Simulation summary

Within RPBE on r2SCAN geometries, Ru substituted at the W position in non-crystalline W₂N (unweighted average over sites) (remark: not checked against measurements; a learned potential made the glass; sites were chosen for an easy hop of the host's atom) is found to have a binding energy to a neighbouring W vacancy (positive if they attract) of 0.07 eV, a barrier to hop into a neighbouring W vacancy of 1.54 eV and an activation energy of the vacancy hop relative to W's own (barrier difference less binding) of -0.12 eV.
Na on W's site in amorphous W2N (mean over sites) was studied in r2SCAN (remark: not checked against measurements; a learned potential made the glass; only 1 site gave a value; sites were chosen for an easy hop of the host's atom), where its binding energy to a neighbouring W vacancy (positive if they attract) equals 0.56 eV, its barrier to hop into a neighbouring W vacancy equals 0.17 eV and its activation energy of the vacancy hop relative to W's own (barrier difference less binding) equals -2.18 eV.
Within r2SCAN, Sb substituted at the W position in non-crystalline W₂N (unweighted average over sites) (remark: not checked against measurements; a learned potential made the glass; sites were chosen for an easy hop of the host's atom) is found to have a binding energy to a neighbouring W vacancy (positive if they attract) of 0.70 eV.
Within PBEsol on r2SCAN geometries, Ir on W's site in amorphous W50Si20N30 (mean over sites) (remark: not checked against measurements; a learned potential made the glass; the glass settled further at some sites; sites were chosen for an easy hop of the host's atom) is found to have a binding energy to a neighbouring W vacancy (positive if they attract) of 0.24 eV.